Simulation summary

Q: What does HSE06 give for the C_As-C_As complex in cubic boron arsenide (#216)?
A: The (0/2-) defect level above the top of the valence band is 0.38 eV and the (0/2-) defect level below the bottom of the conduction band is 1.45 eV.

Task: estimate the r2SCAN+rVV10 with HSE06 band edges result for the point defect V_Ga in gallium(II) sulfide (#187) (site 2h at 1/3 2/3 0.42) (remark: further charges may be stable).
Answer: (0/-) defect level above the top of the valence band 0.11 eV and (0/-) defect level below the bottom of the conduction band 2.29 eV